Calculations on thermal atomic layer deposition of Ni2Al3 from Ni(CO)4 followed by AlH(CH3)2 on the Al-terminated Ni2Al3(10-11) surface (doses: 10 Pa for 2 s then 100 Pa for 10 s, with 5 s purges) with a mean-field microkinetic model on optB88-vdW//rev-vdW-DF2 (worse than guessing on published processes) (remark: this model missed its lab check; growth from the precursor alone may be false; the model has no sink for the precursor's carbon, so any that stays limits growth; unlimited, CVD-like growth from an endless supply of gas, off the film's composition, with solid C favoured; the co-reactant alone keeps depositing its own metal; not yet steady) yield a net per-cycle Al growth at 100 °C of 130 atoms/nm², a net per-cycle Ni growth at 100 °C of 17 atoms/nm², a net per-cycle Al growth at 200 °C of 9600 atoms/nm² and a net per-cycle Ni growth at 200 °C of 9.3 atoms/nm².